Computed values

Crystal  Case  Functional  Remark  Bader charge on the attacked Na atom [e]  Leaving O Bader charge [e]  Bader effective charge of the O atom originating from the molecule [e]  QTAIM charge of the transferred H atom [e]
amorphous Na2Si2O5  reaction Na-O + H2O → Na-OH + H-O of one molecule with one Na-O bond, at one 2.2 Å bond picked as typical, with the attacked Na bonded to 6 O, and the leaving O to 1 Si and 3 Na at angles of 93°, 103° and 124° to the bond, with the molecule beside it, before it reacts  r2SCAN+rVV10  a learned potential made the glass; other bonds change too  0.87  -1.62  -1.38  0.64